Calculated properties

Na2Sr2CS (space group P-6), C_i^{×} defect, 36-atom simulation cell, with respect to the elemental phases by PBE (remark: doubtful: it includes the strain energy of another functional's geometry) → defect formation energy -0.68 eV
zinc-blende SiGe (space group F-43m), neutral Si-on-Ge antisite, 32-atom cell, Si-rich by PET-MAD-S 1.6 (machine-learned potential) → defect formation energy -0.02 eV
AlInN2 (space group R-3m), neutral Al-on-In antisite, 28-atom cell, from the pure elements by PBEsol → defect formation energy -2.60 eV
Pd5InAs (space group P4/mmm), Va_In^{×} defect, 28-atom simulation cell, with respect to the elemental phases by PBE → defect formation energy 3.14 eV